{"formula": "K₂Cu(SO₄)₂·2H₂O", "sg": "P2₁/c, no. 14", "xc": "r2SCAN+rVV10", "energy of formation [eV per atom]": -1.52}